Calculated properties

wurtzite gallium mononitride [P6_3mc], iron–indium defect pair (Fe_Ga–In_Ga), charge 0, spin 5/2, about Cs symmetry, nucleus: Ga with 4 N at 1.94 to 1.95 Å, 3.24 Å from the atom with the most spin, mean of 2 alike; r2SCAN on HSE06 geometries; ⁶⁹Ga nuclear quadrupole coupling eQV_zz/h -3.88 MHz; net spin within the atom's Voronoi cell 0.010 electrons